1. Li6CdCl8 [Fm-3m]: r2SCAN (remark: doubtful: it includes the strain energy of another functional's geometry) formation energy -1.92 eV per atom